First-principles data

crystal	symmetry	case	theory	remark	result
ScAl7N8	Cm	interstitial Mg, an ordered alloy, with the pure elements as reservoirs	rev-vdW-DF2 with HSE06 band edges	a lower state may be missing; not checked against measurements	formation energy with the Fermi level at midgap 3.07 eV; stable charge state q at midgap E$_{F}$ 2 e
ferroelectric orthorhombic hafnium oxide	-	substitutional vanadium on the Hf site, Δμ$_{i}$ = 0 for all elements, relative to the elemental phases	HSE06 hybrid DFT	a hybrid suits this metal reservoir poorly; not checked against measurements	formation energy with the Fermi level at midgap 3.35 eV; stable charge state q at midgap E$_{F}$ -1 e; formation energy (charge +1, Fermi level at VBM) 2.20 eV; formation energy (charge 0, Fermi level at VBM) 3.91 eV; formation energy (charge -1, Fermi level at VBM) 6.39 eV; formation energy (charge -2, Fermi level at VBM) 10.99 eV
zinc-blende cadmium sulfide	F-43m, no. 216	P$_{\mathrm{S}}$ defect, Δμ$_{i}$ = 0 for all elements, relative to the elemental phases	r2SCAN with HSE06 band edges	not checked against measurements	formation energy with the Fermi level at midgap 2.50 eV; stable charge state q at midgap E$_{F}$ -1 e
GeSi$_{3}$	P-4m2, no. 115	Cd$_{\mathrm{Ge}}$ defect, atomically ordered alloy, each species in equilibrium with its pure elemental phase	rev-vdW-DF2 with HSE06 band edges	not checked against measurements	formation energy with the Fermi level at midgap 2.39 eV; stable charge state q at midgap E$_{F}$ -1 e
magnesium oxide	-	Co$_{\mathrm{i}}$ defect, Δμ$_{i}$ = 0 for all elements, relative to the elemental phases	r2SCAN with HSE06 band edges	a lower state may be missing; not checked against measurements	formation energy with the Fermi level at midgap 7.74 eV; stable charge state q at midgap E$_{F}$ 1 e
BN	F-43m	Zn on B's site, with the pure elements as reservoirs	r2SCAN with HSE06 band edges	not converged with the cell's size; not checked against measurements	formation energy with the Fermi level at midgap 5.83 eV; stable charge state q at midgap E$_{F}$ -1 e
zinc-blende GeSi	F-43m	Zn on Ge's site, with the pure elements as reservoirs	HSE06 hybrid DFT	not checked against measurements	formation energy with the Fermi level at midgap 1.66 eV; stable charge state q at midgap E$_{F}$ -1 e; formation energy (charge 0, Fermi level at VBM) 1.94 eV; formation energy (charge -1, Fermi level at VBM) 2.21 eV; formation energy (charge -2, Fermi level at VBM) 2.77 eV
zinc-blende AlP	F-43m	B on Al's site, with the pure elements as reservoirs	HSE06 hybrid DFT	not checked against measurements	formation energy with the Fermi level at midgap 2.04 eV; stable charge state q at midgap E$_{F}$ 0.00 e; formation energy (charge 0, Fermi level at VBM) 2.04 eV